Simulation summary

When Pd3Au2Cu3 (Pmmm, no. 47) is calculated with r²SCAN+rVV10, the DOS near EF (about ±0.4 eV) is 0.453 states/eV per atom. We ran mTASK on a (110) slab of Y3Pt2Ga4 (C2/m, no. 12) (7.9 Å film) and found that its DOS near EF (about ±0.2 eV) is 0.461 states/eV per atom. We ran r²SCAN+rVV10 on ZnVO3 (P-1, no. 2) (remark: doubtful: it includes the strain energy of another functional's geometry) and found that its formation energy from the elements is -2.14 eV/atom. When a (10-11) slab of Li2CaAg2As2 (R-3m, no. 166) (11.2 Å film) is calculated with GGA-PBEsol, the ionisation energy is 3.53 eV. We ran SOGGA on Zr2AuC (P63/mmc, no. 194) and found that its DOS near EF (about ±0.4 eV) is 0.710 states/eV per atom. We ran r2SCAN meta-GGA on YMnCrSi2 (I-4m2, no. 119) and found that its DOS near EF (about ±0.4 eV) is 0.428 states/eV per atom, its spin polarisation in the vicinity of the Fermi level is 6.49 % and its maximum local spin moment is 3.480 Bohr magnetons. We ran GGA-PBEsol on the point defect Lu(Sc) (site 1 of 3) in Sc5IrZn4 (P4/mmm, no. 123) (1 in 20) and found that its DOS near EF (about ±0.4 eV) is 0.734 states/eV per atom. When Ti8Co7Ir (I4/mmm) is calculated with PET-OMat-S (machine-learned potential), the bulk modulus B is 158 GPa.